Computed values

compound  symmetry  case  theory  strain energy per atom [meV per atom]  average in-plane stress (tensile positive) [GPa]
tetragonal Hf2SnSiO8  I-4m2  +3% (001) biaxial strain, out-of-plane dimension fixed  SevenNet-l3i5 (machine-learned potential)  26.17  10.57